First-principles data

With r2SCAN on r2SCAN+rVV10 geometries, we obtain for a surface Ru atom (bonded to 9 Ru, and to Cl of the adsorbate; 1.2 Å below the adsorbate-free surface's top heavy atom; one of 2 alike) beside intact adsorbed WCl5 on O(2×2)/Ru(0001) surface with hcp-site O at 1/4 ML coverage (adsorbed at a surface density of 0.99 × 10¹⁴ per cm²) a Bader charge on Ru in the ground state of 0.11 e and an atoms-in-molecules (AIM) charge on Ru with the core vacancy present and its charge counted of -0.19 e.